Simulation summary

HSE predicts that defect chalcopyrite HgIn2Te4 (I-4) has a calculated E_g^dir of 1.30 eV. Experimentally, HgIn2Te4 (I-4) has a band gap of 0.86 eV (defect chalcopyrite (uncertain), 298 K). r²SCAN predicts that Mg2MnAsN (P4/mmm) has a calculated E_g^dir of 0.51 eV. r²SCAN gives KAcO2 (No. 166) a calculated E_g^dir of 4.10 eV. HSE predicts that AsPSe3 (No. 160) has a calculated E_g^dir of 0.78 eV. HSE predicts that Ba2YPaO6 (No. 225) has a calculated E_g^dir of 5.56 eV. HSE gives K2Na2ZnP2 (No. 166) a calculated E_g^dir of 1.60 eV. r²SCAN predicts that SrCuSb (No. 194) has a calculated E_g^dir of 0.78 eV. HSE gives α-bismuth triborate (No. 5) a calculated E_g^dir of 5.85 eV. HSE gives K2YScO4 (P2/c) a calculated E_g^dir of 5.45 eV. HSE predicts that sodium disilicate (Na2Si2O5) (No. 60) has a calculated E_g^dir of 6.51 eV. HSE predicts that CsMnSb (No. 129) has a calculated E_g^dir of 1.40 eV. HSE gives Al4Si4C7 (No. 166) a calculated E_g^dir of 2.36 eV. HSE gives AuGaGeSe4 (No. 82) a calculated E_g^dir of 1.60 eV. r²SCAN gives K2Ca4USi4O16 (No. 2) a calculated E_g^dir of 2.32 eV. HSE predicts that LiSrBi (No. 194) has a calculated E_g^dir of 1.23 eV. HSE predicts that CaBeSiO4 (I-4) has a calculated E_g^dir of 7.66 eV. HSE predicts that silver tetrachloroaurate (AgAuCl4) (No. 15) has a calculated E_g^dir of 1.98 eV. HSE gives LiCa4B3N6 (Im-3m) a calculated E_g^dir of 4.22 eV. HSE predicts that ZrSnTe4 (No. 36) has a calculated E_g^dir of 0.70 eV. HSE predicts that Zn2B2O5 (No. 8) has a calculated E_g^dir of 5.22 eV. HSE predicts that thallium calcium bromide (TlCaBr3) (No. 63) has a calculated E_g^dir of 4.69 eV. HSE gives MgAl2Se4 (No. 166) a calculated E_g^dir of 2.05 eV. HSE gives valentinite (antimony(III) oxide) a calculated E_g^dir of 3.19 eV. In experiments on it, the optical gap is 3.3 eV (orthorhombic). HSE gives PdSiSe (Pca21) a calculated E_g^dir of 0.88 eV. HSE gives Sr3GeO (No. 62) a calculated E_g^dir of 0.79 eV, a volumetric mass density of 4.52 g cm⁻³ and a formation energy ΔE_cp relative to the most competing phases of -12 meV/atom. HSE gives AlSn2TaO8 (P2) a calculated E_g^dir of 4.94 eV. r2SCAN+rVV10 gives ordered Rb0.5K0.5ClF (No. 107) a calculated E_g^dir of 3.32 eV. HSE predicts that Cs4K2(O2)3 (No. 71) has a calculated E_g^dir of 3.29 eV. HSE gives BaSnSbH (No. 160) a calculated E_g^dir of 0.90 eV and a volumetric mass density of 5.60 g cm⁻³. r²SCAN predicts that Sm2VO4(PO4) (No. 7) (remark: 4f levels left out) has a calculated E_g^dir of 3.83 eV. HSE predicts that SrPoO3 (No. 161) has a calculated E_g^dir of 3.00 eV, a volumetric mass density of 6.61 g cm⁻³ and a formation energy ΔE_cp relative to the most competing phases of 15 meV/atom. HSE predicts that Mg2BeBr6 (P-31m) has a calculated E_g^dir of 5.58 eV.